DFT results

crystal	case	theory	remark	²H quadrupole coupling constant C_Q [MHz]	EFG tensor asymmetry
amorphous In-Ga-O with In:Ga = 2:1	H atom (neighbours In at 1.85 Å (which has 5 O); nearest O at 2.54 and 2.59 Å) at interstitial H (charge -1; as H on metal; nearest metals In at 1.9 Å, Ga at 2.4 Å, In at 2.6 Å, Ga at 2.9 Å and In at 3.0 Å)	LAK on r2SCAN geometries	such values missed their lab check, which had only other elements; a learned potential made the glass; usually not the lowest form at this charge	0.045	0.16